First-principles data

| formula | symmetry | case | functional | calculated smallest direct gap [eV] |
|---|---|---|---|---|
| Li₆S₂Se | I4/mmm, no. 139 | -0.75% isotropic strain within the (001) plane | mBJ | 4.654 |
| SrB₂PtO₆ | R3̄, no. 148 | under an applied pressure of 8 GPa | revPBE0 | 5.140 |
| ordered Ga₀.₇₅Al₀.₂₅P₀.₇₅Sb₀.₂₅ | Amm2, no. 38 | - | HSE06 hybrid DFT | 1.153 |
| ScAl3N4 | R3m | - | HSEsol | 4.387 |